DFT (r2SCAN) run on Er2CrS4 (space group Pca21) finished: spacing between the uppermost valence band and the next one of like spin = 0.00 eV
r2SCAN+U run on MgV2O4 (space group No. 8) finished: average atomic basin volume of magnesium from Bader analysis = 4.8 Å^3, average atomic basin volume of vanadium from Bader analysis = 8.3 Å^3, average atomic basin volume of oxygen from Bader analysis = 13.3 Å^3